Crystal	Space group	System	Method	Remark	Computed E_gap [eV]	experimental value
Br2 Cd1 Cl2 Mn1	-	atomically thin sheet	DFT (PBEsol)	-	1.8	-
tantalum pentoxide (Ta2O5)	Cmmm, orthorhombic	-	HSE06@PBE	-	3.9	Ta2O5 (phase not stated): band gap = 4.0 eV (n-type)
Se3 Te3 Ti1 W2	-	atomically thin sheet	DFT (PBEsol)	-	0.0	-
germanium telluride (GeTe)	-	(100)-oriented film, thickness ≈ 12 Å	DFT (PBEsol)	-	0.4	-
Hf2SnS6	C2/m	sheet, 2 layers	HSE06@PBE	-	1.9	-
Ga1 In1 S1 Se1	-	atomically thin sheet	DFT (PBEsol)	-	1.9	-
Ge2 S2 Se1 Sn2 Te1	Pm, monoclinic	-	HSE06 hybrid DFT	-	0.7	-
barium zirconate (BaZrO3)	I4/mcm, tetragonal	(100) surface, 6.0 Å slab	DFT (PBE)	-	3.5	bulk BaZrO3 (cubic perovskite, Pm-3m): band gap = 5.3 eV
Fe2 Hf1 Mo1 Sb2	R3m, rhombohedral	(11-20) surface, 4.2 Å slab	DFT (PBE)	doubtful	0.0	-
O4 Pb1 Sn2	P42/mbc, tetragonal	-	HSE06 hybrid DFT	-	0.9	-
Ba1 Ga4 Sn1	P3m1, trigonal	(11-20) surface, 7.1 Å slab	r2SCAN meta-GGA	-	0.0	-
β-Y2Si2O7	C2/m	-	r2SCAN meta-GGA	-	5.4	-